{"compound": "Pb3Te2At2", "space_group": "C2/m", "method": "DFT-HSE06", "theoretical band-gap energy [eV]": 1.5}